First-principles data

Calculations on trigonal ordered W$_{1.5}$Mo$_{0.5}$AlC (P3m1) (lattice fixed to that of Nb$_{3}$MoAl$_{2}$C$_{2}$) with hybrid DFT (HSE06) yield a density of states within about 0.2 eV of the Fermi level of 0.480 states/eV per atom. Calculations on Nb4TiN5 (Amm2) with WC yield a density of states within about 0.2 eV of the Fermi level of 0.388 states/eV per atom. With r2SCAN+rVV10, we obtain for tetragonal CuAg$_{2}$SnTe$_{4}$ (I$\bar{4}$2m) a density of states within about 0.2 eV of the Fermi level of 0.457 states/eV per atom. With LAK, we obtain for VRh (Cmmm) a density of states within about 0.2 eV of the Fermi level of 0.509 states/eV per atom and a mean Fermi velocity of 3.324 10⁵ m/s. Calculations on cubic CoV (Pm$\bar{3}$m) with r2SCAN+rVV10 yield a density of states within about 0.2 eV of the Fermi level of 0.507 states/eV per atom, a mean Fermi velocity of 3.139 10⁵ m/s, a spin polarisation near the Fermi level of 68.08 % and a largest spin moment on one atom of 1.538 μB. Calculations on rhombohedral BaAu$_{3}$Si (R3m) with hybrid DFT (HSE06) yield a density of states within about 0.2 eV of the Fermi level of 0.268 states/eV per atom. With DFT (r2SCAN), we obtain for tetragonal HfTiWN$_{3}$ (I4mm) (remark: doubtful) a density of states within about 0.2 eV of the Fermi level of 0.302 states/eV per atom. With r2SCAN+D3(BJ), we obtain for cubic Ca$_{3}$GaN (Pm$\bar{3}$m) a density of states within about 0.2 eV of the Fermi level of 0.647 states/eV per atom. With DFT (r2SCAN), we obtain for cubic Co$_{2}$MnSn (Fm$\bar{3}$m) a density of states within about 0.2 eV of the Fermi level of 0.429 states/eV per atom, a mean Fermi velocity of 4.889 10⁵ m/s, a spin polarisation near the Fermi level of 18.58 % and a largest spin moment on one atom of 3.465 μB. When it is measured, the ordered moment is 3.6 μB (L2_1, for Mn). With AM05, we obtain for tetragonal Ta$_{2}$W$_{2}$Re (I4mm) a density of states within about 0.2 eV of the Fermi level of 0.347 states/eV per atom. Calculations on tetragonal Mg$_{4}$AuGa (I422) with vdW-DF3-opt1 yield a density of states within about 0.2 eV of the Fermi level of 0.356 states/eV per atom. With AM05, we obtain for orthorhombic HfTa$_{2}$Ge$_{2}$Si$_{4}$ (C222) a density of states within about 0.2 eV of the Fermi level of 0.213 states/eV per atom.